Simulation summary

* substrate-free Hf$_{0.5}$Zr$_{0.5}$O$_2$ film 6 cation layers thick, cut parallel to the (101) plane of the tetragonal P42/nmc crystal, indexed on a 3.6 × 3.6 × 5.2 Å cell, Hf and Zr in alternate planes, with 2 H2O taken up on each face, doped with 1 Si for Hf per 45 Å² cell, dopants in the middle layers: r2SCAN+rVV10 (remark: not checked against measurements) Si substitution energy referenced to α-cristobalite (taken up) and monoclinic HfO$_2$ (given off) 0.850 eV per Si
* ZrO$_2$ with the monoclinic P21/c structure, Na acceptors on 6.25% of the cation sublattice, O-site vacancies (4.69%) providing charge compensation, stress-free, one quasi-random Zr30Na2O61 cell: r²SCAN (remark: not checked against measurements) mean electronic dielectric constant 4.64
* HfZrO4 (space group Pc), La on Zr's site next to Ti on Hf's site, polar orthorhombic phase, Hf and Zr in alternate (001) planes, charge -2, spin 1/2, about C1 symmetry, nucleus: Ti with 7 O at 1.92 to 2.48 Å, part of the defect and with the most spin: DD-PBE0 on HSE06 geometries (remark: transition-metal guests' couplings missed their lab check; the orbital term is left out, and may be large) ⁴⁷Ti anisotropic hyperfine coupling b (A∥ = a + 2b) 16.3 MHz
* cubic GaP, Pd$_\text{i}$ defect: HSE06 nearest-neighbour Pd–P distance, charge state +1 2.38 Å, nearest-neighbour Pd–P distance, charge state 0 2.39 Å
* anatase TiO2 (I41/amd) with Zr on 3.12% of the Ti sites (9.1×10²⁰ cm⁻³), periodic array of neutral dopants, at the undoped r2SCAN lattice, no spin-orbit coupling: TASK on r2SCAN geometries (remark: not checked against measurements) impurity scattering potential for electrons (rms matrix element times cell volume) at q = 0.66 Å⁻¹ and 0.12 eV from the conduction band edge 38 eV Å³
* adsorbate-free W (110) facet, Cl atom (bonded to Si) of intact adsorbed SiCl4, coverage 0.88 per nm²: r2SCAN on r2SCAN+rVV10 geometries (remark: at best metastable, as a reacted form is lower) ground-state Bader charge of Cl -0.72 e
* bare Co(0001), Cl atom (in Cl3OW; bonded to W, and to Co of the surface) of reacted WOCl4 (split into Cl3OW (on Co) and Cl (on Co)), coverage 1.19 per nm²: r2SCAN+rVV10 (remark: other products may be lower) Cl–W bond length 2.38 Å, adsorbate–surface Cl–Co bond length 2.35 Å, perpendicular height above the outermost heavy atom of the adsorbate-free substrate 2.5 Å
* a-ZrO$_2$/a-Al$_2$O$_3$ stack, Zr atom (bonded to 5 O at 2.02 to 2.13 Å; 3.6 Å from the defect's centre; 0.8 Å into the amorphous ZrO2 from the interface) at an O vacancy (charge 0; 4.1 Å into the amorphous ZrO2 from the interface) in a stack: PBEsol ΔSCF on HSE06 geometries (remark: atoms' shifts narrowly missed their lab check; one small model of the interface; includes a wider rearrangement of the stack) zirconium 3d binding energy minus its average over the interior of the amorphous ZrO$_2$ lacking the defect -0.42 eV, Zr 3d initial-state shift with respect to the average binding energy in the interior of the amorphous ZrO$_2$ without the defect 0.12 eV, screening contribution to the Zr 3d binding-energy shift with respect to the average inside the a-ZrO$_2$ without the defect -0.54 eV
* a-InGaZnO (In:Ga:Zn = 2:1:3), O atom (of a hydroxyl; neighbours Zn at 1.98 Å (which has 4 O), In at 2.17 Å (6 O), Zn at 2.19 Å (5 O); H at 1.013 Å; 1.01 Å from the defect) at interstitial H (charge +1; as a hydroxyl; nearest metals Zn at 2.4 Å, Zn at 2.5 Å, In at 2.5 Å, Ga at 2.7 Å and In at 2.7 Å): LAK on r2SCAN geometries (remark: such values missed their lab check; a learned potential made the glass; includes a lasting rearrangement of the glass) ¹⁷O quadrupolar coupling constant C_Q 4.62 MHz, η (EFG) 0.22
* corundum (Al$_2$O$_3$), Cl$_\text{O}$-Ga$_\text{Al}$, charge 0, spin 1/2, about C1 symmetry, nucleus: Ga with 3 O at 1.90 to 2.03 Å and 1 Cl at 2.43 Å, part of the defect and with the most spin: DD-PBE0 on HSE06 geometries (remark: this charge is never the stable one) ⁶⁹Ga quadrupole coupling constant 40.1 MHz, ∫(ρ↑ − ρ↓) dV over the atom's Voronoi cell 0.456 electrons
* H₃O⁺-assisted hydrolysis of the Nb–N bond of NbO(OH)₂-NHNbO(OH)₂ (a model cluster for the oxidized niobium nitride surface) in water, with 3 extra water molecules treated explicitly, 1 mol L⁻¹ etchant, via hydrolysis: ωB97M-V/SMD//B3LYP-D4 (remark: this method missed its lab check; the change with temperature is unreliable; the metal has fewer neighbors than in many solids, so may react far more easily than its film; the metal may hold too few waters; ωB97M-V's barriers on metals are below measured ones; forms with a further bridge, which can be much lower, were left out) Gibbs free energy barrier at 80 °C (largest rise from the reactants or any preceding minimum) 23.3 kJ mol⁻¹, log10 of the reaction rate per bond in 1/s from the Eyring equation at 80 °C with 1 M etchant 9.4, Gibbs free energy barrier at 160 °C (largest rise from the reactants or any preceding minimum) 22.0 kJ mol⁻¹, log10 of the reaction rate per bond in 1/s from the Eyring equation at 160 °C with 1 M etchant 10.3
* O solute diffusion in the bcc Mo lattice: PBEsol (remark: the same calculation in r2SCAN missed its lab check) relative stability of substitutional O (energy above the lowest-energy O state there) 0.28 eV
* alpha-Ga$_2$O$_3$ (space group R$\bar{3}$c), La$_\text{Ga}$ defect, neutral, La relaxed off the site: PBEsol d(La–O) for the 3 closest O neighboring La or its starting site 2.19 Å, La–O stretching force constant for the 3 nearest O atoms among the neighbors of La and of its initial site 11.0 eV/Å², interatomic distance between La and the 4th through 6th closest of the oxygen atoms adjacent to it or to its unrelaxed position 2.52 Å, k$_{stretch}$(La–O) for the 4th–6th closest O to La among those adjacent to it or to its initial site 2.0 eV/Å²
* amorphous SiO2 with 4.1 OH per nm², band of the antisymmetric Mo-Cl stretch of Cl bonded to Mo (one mode per cell) at the reacting site after the step O-H* + (O)2MoCl3* → (O)3MoCl2* + HCl (earlier: MoCl5 binds at O-H and loses Cl as HCl, then the grafted group loses Cl as HCl to another O-H), 1.5 nm² cell: PBEsol (remark: not checked against measurements; one small patch, and a learned potential made the glass; the product may have lower forms; less sure, as it couples to atoms that were held) integrated IR absorption intensity per cell, polarised along the surface normal 14 km/mol
* HfO$_2$ (space group Pca2$_1$), Sc$_\text{Hf}$-Ta$_\text{Hf}$, charge +1, spin 1/2, about C1 symmetry, nucleus: Hf with 7 O at 2.03 to 2.26 Å, 2.24 Å from the atom with the most spin: HSE06 (remark: the electron may be partly the host's own; the isotropic part lacks core polarization) smallest-magnitude principal value of the ¹⁷⁷Hf hyperfine tensor -14.3 MHz, ¹⁷⁷Hf A-tensor eigenvalue of intermediate magnitude -15.1 MHz, ¹⁷⁷Hf principal hyperfine coupling constant (largest in magnitude) -15.3 MHz
* ordered AlSb$_{0.125}$As$_{0.875}$ (space group F$\bar{4}$3m), I$_\text{Sb}$ defect, an ordered alloy: r2SCAN with HSE06 band edges (remark: such peaks were too low in GaN) free-to-bound emission peak (radiative hole capture, initial q = 0) 1.04 eV